Formula; Symmetry; Case; Functional; Remark; Result
(100) surface of LiF; -; reaction Li(N2H4)* + F* → Li vacancy + LiF(N2H4)(g) at a top Li atom (originally bonded to 5 F), periodic surface cell, 1.18 nm² in area; r²SCAN+rVV10; not checked against measurements; E_des of the etch product 3.69 eV
single Zn adatom at an A step (with a square microfacet) of Co(0001); -; -; transition-state theory on RPBE; "the same calculation in r2SCAN+rVV10 missed its lab check on barriers; only a scale, as the barrier is under 3 kT"; "on-terrace surface-diffusion hopping rate per path at 25 °C 2.5e+11 s⁻¹; on-terrace surface-diffusion hopping rate per path at 100 °C 3.4e+11 s⁻¹; on-terrace surface-diffusion hopping rate per path at 250 °C 4.8e+11 s⁻¹; on-terrace surface-diffusion hopping rate per path at 400 °C 5.8e+11 s⁻¹"
monoclinic HfO₂(1̄11) surface, hydroxylated to 2.3 terminal OH nm⁻² and 2.3 bridging OH nm⁻², with 2.3 H₂O nm⁻²; -; reaction O-H* + GaMe3 → O-GaMe2* + CH4 (first ligand exchange), slab model with a 1.31 nm² lateral cell; r²SCAN+rVV10; -; "Bader net atomic charge on the reacting O atom, transition state -1.24 e; Bader net atomic charge on the reacting H atom, transition state 0.45 e; Bader net atomic charge on the reacting Ga atom, transition state 1.48 e; Bader net atomic charge on the reacting C atom, transition state -0.49 e"
Ru-Al compound RuAl; #221; random substitution of aluminum by hafnium, concentration 24% on the aluminum sublattice, 11.8 per 100 sites overall; DFT (PBEsol); -; Fermi-level DOS per atom 0.78 states/(eV atom)
Si₀.₅Ge₀.₅(100)-2×1 with one H saturating the dangling bond of each dimer atom; -; etch step (*Ge)(*Si)(*SiH)GeF + HF(g) + H2O(g) → (*Ge)(*Si)GeF2 + *SiH2 + H2O(g) (HF breaking the Ge-Si dimer bond, with H2O as the proton's relay), initial d(Ge–F) = 1.77 Å, d(Ge–Si) = 2.40 and 2.46 Å, d(Ge–Ge) = 2.44 Å at the reacting Ge, cleaved bond 2.46 Å, cell area 1.22 nm²; RPBE//r²SCAN+rVV10; "r2SCAN+rVV10 missed its lab check on barriers; one random arrangement of the alloy"; "reaction barrier measured from the adsorbed initial state 1.76 eV; transition-state energy relative to the separated reactants 1.33 eV; Ea,rev (from adsorbed products) 1.55 eV"
HCOOH* dissociation into HCO* and OH* on Mo(321) with 9.0 preadsorbed CO per nm²; -; slab area 1.11 × 10⁻¹⁴ cm² per cell; RPBE//rev-vdW-DF2; "the layer has a lower arrangement that the search missed; the barrier may be too high, as the path starts above the reactants' lowest state; the layer rearranges into a higher form than its reference, and a lower one may exist; the search may have missed a lower arrangement of the layer; any barrier to entering the layer is left out"; saddle-point energy with respect to the gaseous reactant 0.25 eV
Si₂H₆* → SiH₃SiH₂* + H* on CsCl-type RuSi(110), Ru/Si termination, 6.2 CO per nm² precoverage; -; slab area 0.97 × 10⁻¹⁴ cm² per cell; harmonic transition-state theory on optB88-vdW//rev-vdW-DF2; "the same calculation in rev-vdW-DF2 missed its lab check on clean surfaces' barriers; an adsorbate has partly split; an adsorbed state may be short-lived; it may split as it lands; the saddle has no imaginary mode on a rigid slab"; "log10(kf/s⁻¹) at 200 °C 13.0; log10(kf/s⁻¹) at 300 °C 13.1; log10(kf/s⁻¹) at 400 °C 13.1"
orthorhombic Hf0.5Zr0.5O2(100) on amorphous SiO2; -; "Si atom (bonded to 4 O at 1.60 to 1.63 Å; 2.9 Å from the defect's centre; 4.3 Å into the amorphous SiO2 from the interface) at an O vacancy (charge +2; 1.9 Å into the amorphous SiO2 from the interface) in a stack"; r²SCAN ΔSCF on HSE06 geometries; "atoms' shifts narrowly missed their lab check; one small model of the interface; the alloy is an ordered stand-in; includes a wider rearrangement of the stack; atoms move off their sites; the defect has rebonded away from its first site; the frozen core made Si's shifts 12% too large in test molecules"; Si 2p core-level shift relative to the same atom in the defect-free structure 0.54 eV
bixbyite In₂O₃; -; defect pair of a Zn substitutional on In and a F substitutional on O, charge +1, spin 1/2, on the In site with 6 O at a mean 2.19 Å, about C1 symmetry, nucleus: In with 6 O at 2.12 to 2.39 Å, 4.78 Å from the atom with the most spin; PBEsol on HSE06 geometries; the isotropic part lacks core polarization; "A_iso(¹¹⁵In) -92.8 MHz; b(¹¹⁵In) (A∥ = a + 2b) 1.72 MHz"
pristine Rh(111) slab; -; band of the antisymmetric C-H stretch of CH3 bonded to three Rh (2 modes per cell) at the reacting site after the step InMe3 → InMe2* + Me*, computational cell 1.0 nm² in area; r²SCAN+rVV10; the product may have lower forms; "d_avg of the bonds involved in the stretching mode 1.117 Å; k∥ (Cartesian, interatomic, along the bond) 24.5 eV/Å²"
amorphous InGaZnO4 with 6.9 OH per nm²; -; band of the antisymmetric Zn-O stretch of O bonded to Al and two Zn (one mode per cell) at the reacting site after the step O-AlCl2* + H2O → O-AlCl(OH)* + HCl (earlier: AlCl3 monomer binds at O-H and loses Cl as HCl), 1.2 nm² cell; DFT (PBEsol); "not checked against measurements; one small patch, and a learned potential made the glass; the product may have lower forms; rough, from few k-points"; per-cell infrared absorption intensity summed over x and y in the surface plane 170 km/mol
sapphire (Al₂O₃); -; Tc substitutional on Al, total magnetic moment 2 μB for q = 0 and 1 μB for q = -1; r²SCAN + one-dimensional multiphonon theory with HSE06 coupling; such values missed their lab check badly, and real capture can be far faster; electron capture cross-section σn at 300 K via direct multiphonon emission, defect charge q = 0 before capture 3.8e-20 cm²
amorphous Ga-Zn oxide (Ga:Zn = 1:5); -; "O atom (bonded to 4 Zn; 3.87 Å from the defect) at interstitial H (charge -1; as a hydroxyl; nearest metals Zn at 2.4 Å, Zn at 2.5 Å, Zn at 2.5 Å, Zn at 2.8 Å and Zn at 3.1 Å)"; HSE06 on r²SCAN geometries; "such values missed their lab check; a learned potential made the glass; it may ionize in a larger cell; metals trap two of the electrons, and in HSE06 such forms are almost never as stable as charge +1"; ¹⁷O quadrupolar coupling constant C_Q -1.69 MHz
Si(100)-(2×1), with one H on each dimer atom; -; "band of the skeletal bend at C bonded to two C and Si (mixed with the skeletal bend at CH bonded to two C; one mode per cell) at the reacting site after the step Si-H* + SiPh(OMe)3 → Si-SiPh(OMe)2* + MeOH, 1.2 nm² cell"; r²SCAN+rVV10; the product may have lower forms; "harmonic wavenumber 459 1/cm; harmonic wavenumber with deuterium substituted for hydrogen 422 1/cm"
Ni-Al compound Ni₃Al; #221; Cu₃Au-type, simple shear on the (111) plane in the [11̄0] direction, other stress components relaxed; DFT (PBEsol); -; minimum phonon frequency over q-points commensurate with a small supercell at a shear strain of 10.5% (excluding acoustic modes at Γ, imaginary given as negative) 1.85 THz
α-cristobalite SiO2(101) with 2.4 OSiMe3 and 2.4 OH per nm²; -; "C atom (in a molecule with no bond to the surface; bonded to H and 2 C; one of 5 alike) of intact adsorbed benzaldehyde, coverage 0.61 per nm²"; r²SCAN+rVV10; "one of several forms of this termination; at best metastable, as a reacted form is lower"; "internuclear distance of the carbon-hydrogen bond 1.08 Å; d_min(C–C) 1.38 Å; longest C–C bond length 1.40 Å; vertical distance above the highest heavy atom of the adsorbate-free surface 2.3 Å"
amorphous In-Ga oxide (In:Ga = 1:2); -; "O atom (bonded to 3 Ga; 3.79 Å from the defect) at an O vacancy holding one H (charge -1; as H on metal; the missing O was bonded to 1 In and 2 Ga; nearest metals Ga at 1.6 Å, In at 1.7 Å, Ga at 2.1 Å, Ga at 3.2 Å and Ga at 3.8 Å)"; DFT (r2SCAN); "such values missed their lab check; a learned potential made the glass; metals trap two of the electrons, and in HSE06 such forms are almost never as stable as charge +1"; "¹⁷O quadrupolar coupling constant C_Q 6.60 MHz; quadrupolar asymmetry parameter ηQ 0.25"
aluminum-doped ZrO₂ in the polar Pca2_1 phase, Al on 12.5% of cation sites with compensating V_O on 3.12% of O sites; -; in-plane lattice fixed to the polar phase's (111) plane at +2% biaxial strain, most stable orientation of this phase, one Zr₂₈Al₄O₆₂ special quasirandom structure; r²SCAN+rVV10; "not checked against measurements; the polar phase is strongly distorted; the best-oriented polar phase is strongly distorted"; total energy difference with respect to the Pca2_1 ferroelectric film -1.3 meV per formula unit
gallium nitride GaN; -; Tc substitutional on Ga, charge +1, spin 1/2, about Cs symmetry, nucleus: Ga with 4 N at 1.94 to 1.98 Å, 3.26 Å from the atom with the most spin; PBEsol on HSE06 geometries; -; "CQ(⁶⁹Ga) 11.6 MHz; spin density integrated over the atom's Voronoi cell 0.009 electrons"
GeTe; #160; polar rhombohedral structure, shear on the (101̄1) plane along [1̄21̄0], other stress components relaxed; RPBE; -; "shear stress based on instantaneous area at a shear strain γ of 1.4% 0.44 GPa; shear stress based on instantaneous area at a shear strain γ of 3.5% 1.09 GPa; shear stress based on instantaneous area at a shear strain γ of 5.2% 1.57 GPa; shear stress based on instantaneous area at a shear strain γ of 6.1% 1.77 GPa; shear stress based on instantaneous area at a shear strain γ of 7% 1.90 GPa; shear stress based on instantaneous area at a shear strain γ of 7.4% 1.88 GPa"
niobium carbide NbC; #225; Os diffusing by the vacancy mechanism, at a C lattice site with a paired C vacancy, rich limits bounded by the pure elements or by spontaneously forming vacancies, no competing compounds included; optB86b-vdW on r²SCAN geometries; "the same calculation in r2SCAN missed its lab check; diffusion in real samples may be far faster"; "Ea for diffusion, equilibrium cv, Nb-rich 2.31 eV; Ea for diffusion, equilibrium cv, C-rich 2.44 eV"
Ga-on-As substitution close to the interface of a pseudomorphic In₀.₅Ga₀.₅As layer on InP(001); -; 1.0 Å into the In0.5Ga0.5As from interface 1, at a site bonded to 1 Ga + 3 In, Fermi level at the VBM of In0.5Ga0.5As, against α-Ga and grey As; HISS; "one site in one model; a hybrid's energy for a metal is a doubtful reference; not checked against measurements"; "E_f (q = -1) 2.97 eV; E_f (q = -2) 3.98 eV"
(101̄4) surface of FeCl₂; -; reaction Fe(CH3CN)* + CH3CN(g) → Fe(CH3CN)2* at a top Fe atom (originally bonded to 5 Cl), periodic surface cell, 1.50 nm² in area; r²SCAN+rVV10; not checked against measurements; ligand uptake energy (negative = exothermic) -0.54 eV
a-InGaO (In:Ga = 1:1); -; "Ga atom (bonded to 4 O; 3.75 Å from the defect) at an O vacancy (charge +2; the missing O was bonded to 2 In and 1 Ga; nearest metals In at 2.3 Å, In at 2.4 Å, Ga at 3.3 Å, In at 3.4 Å and In at 3.6 Å)"; HSE06 on r²SCAN geometries; "such values missed their lab check; a learned potential made the glass"; C_Q (e²qQ/h) of ⁷¹Ga -14.8 MHz